Compound  Space group  Case  Theory  Defect formation enthalpy ΔH_f [eV]
NaC2O2  P21/c  neutral Na vacancy, 40-atom cell, from the pure elements  MACE-MPA-0 (machine-learned potential)  2.5